Crystal  System  Functional  Remark  Result
hydrogen interstitial (H_i) in amorphous InGaZnO4  Fermi level at the conduction band minimum, against ½H2  HISS  a learned potential made the glass; not checked against measurements  site-to-site standard deviation of the formation energy in charge state +1 0.28 eV; formation energy standard deviation across sites (charge -1, -1 state restricted to the hydride) 0.37 eV
substitutional hydrogen on an oxygen site, H_O, in amorphous indium gallium zinc oxide (In:Ga:Zn = 1:1:2)  Fermi level at the conduction band minimum, against ½O2 and ½H2  HSE06 (relaxed in HSE06)  a learned potential made the glass; not checked against measurements; some of its traps are shallow in r2SCAN, and may ionise in a larger cell  site-to-site standard deviation of the formation energy in charge state -1 0.52 eV
an O vacancy in amorphous In-Ga-Zn oxide (In:Ga:Zn = 5:1:6)  Fermi level at the conduction band minimum, against ½O2  HSE06 (relaxed in HSE06)  a learned potential made the glass; not checked against measurements; some of its traps are shallow in r2SCAN, and may ionise in a larger cell  site-to-site standard deviation of the formation energy in charge state 0 0.42 eV